| Crystal | Symmetry | Case | Method | Remark | Result |
|---|---|---|---|---|---|
| Fe<sub>6</sub>GaGe | #225 | double counting: fixed, kelvin: 1200 | r2SCAN+DMFT at 1200 K with a fixed double counting | - | proportion of states on the magnetic ions at the poorer edge of the DMFT band gap, defined as 0 if the gap is absent or set by a broad band 0.00 % |
| Be<sub>4</sub>SiO<sub>3</sub>N<sub>2</sub> | #119 | - | the RPA on formation and cohesion (on r2SCAN's orbitals) | - | ACFDT-RPA formation energy -2.36 eV/atom; RPA atomization energy per atom 5.77 eV/atom |
| Ba5CuC2O2 | Pm | - | r2SCAN | the magnetic order is undecided | largest local moment 0.05 μB; saturation magnetization 0.01 T; magnitude of the spin polarisation P at the Fermi energy 17 % |
| Mg<sub>4</sub>(CN<sub>2</sub>)N<sub>2</sub> | #62 | - | diffusion Monte Carlo on cohesion (with LDA's fixed nodes, against r2SCAN) | - | DMC correction to the cohesive energy -0.10 eV/atom |
| MoOF<sub>2</sub> | #5 | - | r2SCAN+U | - | largest local moment 1.57 μB; saturation magnetization 0.24 T |
| La3GaP4 | P21/m | - | r2SCAN+rVV10 | - | heat of formation -1.43 eV/atom |
| Ti<sub>2</sub>GeO<sub>2</sub> | #1 | - | r2SCAN | - | ρ 5.48 g/cm^3; ΔE vs. competing phases 82 meV/atom; cohesive energy 6.00 eV/atom; density of states at the Fermi energy 0.28 per eV per atom |
| Zr<sub>2</sub>Re<sub>3</sub>Zn(0001) slab | #166 | - | r2SCAN | - | specific surface energy 2.30 J/m² |